Calculated properties

transition-state theory on HSE06-D3(BJ)//r²SCAN+rVV10 run on hydroxylated α-Al2O3(0001), with 15.3 bridging OH per nm², reaction O-H* + Sb(OEt)3 → O-Sb(OEt)2* + EtOH (first ligand exchange), 1.37 nm² cell (remark: r2SCAN+rVV10 missed its lab check on barriers) finished: log10 of the rate constant in s⁻¹ from the adsorbed state at 100 °C = 4.0, log10 of the rate constant in s⁻¹ from the adsorbed state at 200 °C = 5.8, log10 of the rate constant in s⁻¹ from the adsorbed state at 300 °C = 7.0, log10 of the rate constant in s⁻¹ from the adsorbed state at 400 °C = 7.8
transition-state theory on r²SCAN+rVV10 run on (101) face of α-cristobalite (SiO2) bearing 4.9 single silanols (≡Si–OH) per square nanometre, reaction Y-O-H* + AlMe3 → Y-O-AlMe2* + CH4 (next cycle's ligand exchange; following O-H* + YCp3 → O-Y(C5H5)2* + CpH and then O-Y(C5H5)2* + H2O → O-Y(C5H5)(OH)* + CpH and then O-Y(C5H5)(OH)* + H2O → O-Y(OH)2* + CpH; the grafted Y is bonded to three O and one OH of the surface), simulation box cross-sectional area: 1.63 nm2 (remark: this method missed its lab check on barriers; a surface group had already gained or lost an atom, unlike in the equation; the starting fragment isn't quite the equation's) finished: log10 of the rate constant (s⁻¹) for reaction from the adsorbed state at 100 °C = -1.6, log10 of the rate constant (s⁻¹) for reaction from the adsorbed state at 200 °C = 1.5, log10 of the rate constant (s⁻¹) for reaction from the adsorbed state at 300 °C = 3.5, log10 of the rate constant (s⁻¹) for reaction from the adsorbed state at 400 °C = 4.9
transition-state theory on rev-vdW-DF2//r²SCAN+rVV10 run on unpassivated Ge(100) p(2×2) surface with buckled dimers, reaction SiH2Cl2 → SiH2Cl* + Cl* (dissociative adsorption), slab model with a 1.28 nm² lateral cell (remark: r2SCAN+rVV10 missed its lab check on barriers; a barrierless path may exist) finished: log10 of the rate constant in s⁻¹ from the adsorbed state at 300 °C = 8.8, log10 of the rate constant in s⁻¹ from the adsorbed state at 400 °C = 9.2
transition-state theory on HSE06-D3(BJ)//r²SCAN+rVV10 with a ωB97M-V cluster correction run on β-Si3N4(0001) terminated with 6.0 NH2 and 6.0 NH groups per nm², reaction N-H* + AlMeCl2 → N-AlCl2* + CH4 (first ligand exchange), simulation box cross-sectional area: 1.50 nm2 (remark: r2SCAN+rVV10 missed its lab check on barriers) finished: log10 of the rate constant (s⁻¹) for reaction from the adsorbed state at 100 °C = -9.3, log10 of the rate constant (s⁻¹) for reaction from the adsorbed state at 200 °C = -4.5, log10 of the rate constant (s⁻¹) for reaction from the adsorbed state at 300 °C = -1.3, log10 of the rate constant (s⁻¹) for reaction from the adsorbed state at 400 °C = 0.9
transition-state theory on RPBE//r²SCAN+rVV10 run on hydroxylated anatase TiO2(001) with 4.7×10¹⁴ cm⁻² terminal OH groups, reaction OH* + MeOH → OMe* + H2O (surface group's replacement), slab model with a 1.28 nm² lateral cell (remark: not checked against measurements) finished: log10 of the rate constant in s⁻¹ from the adsorbed state at 300 °C = 4.8, log10 of the rate constant in s⁻¹ from the adsorbed state at 400 °C = 6.1
transition-state theory on RPBE//r²SCAN+rVV10 run on hydroxylated monoclinic HfO2(-111), with 2.3 terminal OH and 2.3 bridging OH per nm², reaction O-H* + O-Sn(NMe2)3* → (O)2Sn(NMe2)2* + HNMe2 (later ligand exchange; following O-H* + Sn(NMe2)4 → O-Sn(NMe2)3* + HNMe2; the grafted Sn is bonded to two O of the surface), 1.31 nm² cell (remark: r2SCAN+rVV10 missed its lab check on barriers) finished: lg(k/s⁻¹) at 100 °C = -1.8, lg(k/s⁻¹) at 200 °C = 1.2, lg(k/s⁻¹) at 300 °C = 3.2, lg(k/s⁻¹) at 400 °C = 4.5
transition-state theory on r²SCAN+rVV10 run on Br-covered RuAl(110) (1.0 Br/nm² on the terrace), etch step *RuBr + *Br → RuBr2(g) (the Ru is an adatom, and takes Br from the terrace), periodic surface cell, 1.00 nm² in area (remark: not checked against measurements; a higher saddle may lie on the way; r2SCAN+rVV10's magnetism here may be an artefact; the products lie above the transition state) finished: log10[k(25 °C)/s⁻¹] for crossing the barrier = 2.4, log10[k(250 °C)/s⁻¹] for crossing the barrier = 6.6, log10[k(600 °C)/s⁻¹] for crossing the barrier = 8.9
transition-state theory on rev-vdW-DF2//r²SCAN+rVV10 run on bare Au(111), etch step Cl2(g) → Cl (on 2 Au) + Cl (on 3 Au) (Cl2 breaking its Cl-Cl bond), 1.16 nm² cell (remark: not checked against measurements; a structure isn't fully relaxed) finished: log10 of the rate constant of crossing the barrier in s⁻¹ from the start of the path, 25 °C = 11.4, log10 of the rate constant of crossing the barrier in s⁻¹ from the start of the path, 250 °C = 11.6, log10 of the rate constant of crossing the barrier in s⁻¹ from the start of the path, 600 °C = 11.7
transition-state theory on HSE06-D3(BJ)//r²SCAN+rVV10 run on otherwise H-terminated InN(0001), reaction InCH3(g) + NH2* → NH(InH(CH3))* (insertion in a surface bond) at a surface In atom, 3/4 ML H, with an H-terminated In neighbour, 1.30 nm² supercell (remark: not checked against measurements; a higher saddle may lie on the way; the path was followed in a higher electronic state; the surface rearranged as it relaxed) finished: log10 of the rate constant in s⁻¹ from the adsorbed state at 400 °C = -4.5, log10 of the rate constant in s⁻¹ from the adsorbed state at 550 °C = -1.3, log10 of the rate constant in s⁻¹ from the adsorbed state at 700 °C = 0.9
transition-state theory on HSE06-D3(BJ)//r²SCAN+rVV10 run on amorphous Si2N2O with NH2, OH and NH surface densities of 1.7, 3.4 and 3.4 nm⁻², respectively, etch step (*NH)2(*O)Si(OH) + HF(g) + H2O(g) → (*NH)(*O)SiF(OH) + *NH2 + H2O(g) (HF breaking the Si-N back bond, with H2O as the proton's relay), cleavage of the 1.73 Å bond of the Si initially coordinated by O at 1.62 and 1.66 Å and N at 1.70 and 1.73 Å, cell area 1.18 nm² (remark: r2SCAN+rVV10 missed its lab check on barriers; a higher saddle may lie on the way; its edge-sharing tetrahedra may be unusually reactive; one patch of a glass that a learned potential made; one site of one small amorphous model; the surface is metastable, as it has a lower form) finished: log10 of the rate constant in s⁻¹ for reaction from the adsorbed state at 25 °C = -12.1, log10 of the rate constant in s⁻¹ for reaction from the adsorbed state at 250 °C = -2.4, log10 of the rate constant in s⁻¹ for reaction from the adsorbed state at 600 °C = 2.7
transition-state theory on rev-vdW-DF2//r²SCAN+rVV10 run on unpassivated Rh(111) surface, reaction Cl* + SiMe3* → SiMe3Cl (ligand's removal by a reducing agent's fragment; following SiMe3Cl → SiMe3* + Cl*; the grafted Si is bonded to one Rh of the surface), slab model with a 0.99 nm² lateral cell (remark: not checked against measurements; its electronic state is in doubt; r2SCAN+rVV10's magnetism here may be an artefact) finished: lg(k/s⁻¹) at 100 °C = -8.5, lg(k/s⁻¹) at 200 °C = -4.0, lg(k/s⁻¹) at 300 °C = -1.1, lg(k/s⁻¹) at 400 °C = 1.0
transition-state theory on rev-vdW-DF2//r²SCAN+rVV10 run on clean ZnO(10-10) (wurtzite), reaction MeOH → OMe* + H* (dissociative adsorption), slab model with a 1.34 nm² lateral cell (remark: r2SCAN+rVV10 missed its lab check on barriers) finished: log10 of the rate constant in s⁻¹ from the adsorbed state at 100 °C = 6.3, log10 of the rate constant in s⁻¹ from the adsorbed state at 200 °C = 7.8, log10 of the rate constant in s⁻¹ from the adsorbed state at 300 °C = 8.8, log10 of the rate constant in s⁻¹ from the adsorbed state at 400 °C = 9.5
transition-state theory on HSE06-D3(BJ)//r²SCAN+rVV10 with a ωB97M-V cluster correction run on otherwise Cl-covered Si(001)-2×1, reaction GeH3SiH3(g) → GeH3* + SiH3* (dissociative adsorption) at the two atoms of one dimer (bare Si and bare Si), 2.36 nm² cell (remark: r2SCAN+rVV10 missed its lab check on barriers; a lower path may exist) finished: log10 of the rate constant (s⁻¹) for reaction from the adsorbed state at 800 °C = 7.9, log10 of the rate constant (s⁻¹) for reaction from the adsorbed state at 1000 °C = 8.7
transition-state theory on RPBE//r²SCAN+rVV10 run on unpassivated Co(0001) surface, reaction WCl5 → WCl4* + Cl* (dissociative adsorption), slab model with a 0.84 nm² lateral cell (remark: r2SCAN+rVV10 missed its lab check on barriers; its electronic state is in doubt) finished: log10 of the rate constant in s⁻¹ from the adsorbed state at 100 °C = 10.8, log10 of the rate constant in s⁻¹ from the adsorbed state at 200 °C = 11.2, log10 of the rate constant in s⁻¹ from the adsorbed state at 300 °C = 11.4, log10 of the rate constant in s⁻¹ from the adsorbed state at 400 °C = 11.5
transition-state theory on RPBE//r²SCAN+rVV10 run on hydroxylated (111) surface of bixbyite-type In2O3, bearing 3.4 bridging OH groups per square nanometre, reaction OH* + H2S → SH* + H2O (surface group's replacement), slab model with a 1.78 nm² lateral cell (remark: not checked against measurements; a barrierless path may exist; the product isn't quite the equation's; the saddle may be that of another motion) finished: base-10 logarithm of the rate constant (s⁻¹) at 100 °C, with an intermediate as the initial state = 9.4, base-10 logarithm of the rate constant (s⁻¹) at 200 °C, with an intermediate as the initial state = 10.0, base-10 logarithm of the rate constant (s⁻¹) at 300 °C, with an intermediate as the initial state = 10.4, base-10 logarithm of the rate constant (s⁻¹) at 400 °C, with an intermediate as the initial state = 10.6
transition-state theory on r²SCAN+rVV10 run on H-covered Si0.25Ge0.75(001)-2×1, strained to the lattice of Si (−3.0%), reaction H* + H* → H2(g) (recombinative desorption) at neighbouring atoms of two dimers in one row (Si-H and Si-H), simulation box cross-sectional area: 2.36 nm2 (remark: this method missed its lab check on barriers; one random arrangement of the alloy) finished: log₁₀[k(300 °C)/s⁻¹] for the barrier-crossing step = -6.2, log₁₀[k(400 °C)/s⁻¹] for the barrier-crossing step = -3.1, log₁₀[k(500 °C)/s⁻¹] for the barrier-crossing step = -0.8
transition-state theory on r²SCAN+rVV10 run on otherwise passivated Si(110):H surface, reaction AsH2* + H* → AsH* + H2(g) (elimination from an adsorbed fragment; the group's H leaves with the other site's H) at two bonded surface atoms (Ge-AsH2 and Ge-H), simulation box cross-sectional area: 1.25 nm2 (remark: not checked against measurements) finished: log₁₀[k(400 °C)/s⁻¹] for the barrier-crossing step = 1.0, log₁₀[k(600 °C)/s⁻¹] for the barrier-crossing step = 4.0, log₁₀[k(800 °C)/s⁻¹] for the barrier-crossing step = 5.9, log₁₀[k(1000 °C)/s⁻¹] for the barrier-crossing step = 7.2